Simulation summary

| Formula | Space group | System | Functional | Remark | Result |
|---|---|---|---|---|---|
| Al₂Ge₂O₈Sr | P3̄, #147 | - | HSE | - | calculated max. energy gap near E_F 5.729 eV; calculated energy of the lowest unoccupied state relative to the highest occupied state 5.729 eV |
| Al₂NP | Pmn2₁, #31 | neutral P antisite on the Al site (PAl) (4-fold site), simulation box of 32 atoms | HSE | - | calculated max. energy gap near E_F 1.497 eV; calculated energy of the lowest unoccupied state relative to the highest occupied state 1.497 eV |
| NaPbIrH6 | F-43m | Ni substituting for Ir, 1 in 4 | DFT-LDA | - | calculated max. energy gap near E_F 1.260 eV; calculated energy of the lowest unoccupied state relative to the highest occupied state 0.000 eV |
| HfGeO4 | C2/c | Bi substituting for Hf, 1 in 4 | HSE | doubtful: the moment doesn't fit the electron count, so bands are partly filled on this k-mesh | calculated max. energy gap near E_F 3.774 eV; calculated energy of the lowest unoccupied state relative to the highest occupied state 0.000 eV; total spin magnetic moment of the cell 0.753 μ_B; highest spin moment of any atom 0.181 μ_B |